First-principles data

- ordered KAlSe1.5S0.5 in P1: DFT (LDA) (remark: doubtful: it includes the strain energy of another functional's geometry) E_mix (ref. KAlS2 and KAlSe2, both C2/c) 2.149 meV per atom
- AlKSeS in C2: SCAN (remark: doubtful: it includes the strain energy of another functional's geometry) E_mix (ref. KAlS2 and KAlSe2, both C2/c) 4.227 meV per atom